We ran PBE0 on wurtzite CdO (ε = +2% along [11̄00], all other strain components zero) and found that its calculated direct gap E_g,dir is 1.740 eV. When unstrained CdO (rock salt, Fm-3m) is measured, the smallest direct gap is 2.3 eV.
When ScMoN₃ in Cmcm is calculated with HSE06, the calculated direct gap E_g,dir is 1.308 eV.
We ran HSE06 on Hf₂TiS₃Se₃ in P3m1 and found that its calculated direct gap E_g,dir is 1.028 eV.
When Rb₄ClBr₃ in Pm3̄m (ε = +2.4% along [110], all other strain components zero) is calculated with r2SCAN, the calculated direct gap E_g,dir is 4.934 eV.